Simulation summary

isolated neutral Re–Tl diatomic system, lowest electronic state found, relative to the separate atoms | scalar-relativistic LDA (remark: not checked against measurements; lacks spin-orbit coupling, which matters here) | interaction energy ΔE<sub>int</sub> at 2 Å 2.761 eV | interaction energy ΔE<sub>int</sub> at 2.2 Å -0.214 eV | interaction energy ΔE<sub>int</sub> at 2.4 Å -1.536 eV | interaction energy ΔE<sub>int</sub> at 2.6 Å -1.988 eV